r2SCAN run on RhCoY3 (space group P21/m, #11) finished: plasma frequency = 1.66 eV, rms Fermi velocity = 1.90 ×10⁵ m/s, resistivity times mean free path = 36.8 ×10⁻¹⁶ Ω m², lowest plasma frequency = 1.58 eV, highest plasma frequency = 1.74 eV, resistivity times mean free path along best axis = 35.1 ×10⁻¹⁶ Ω m²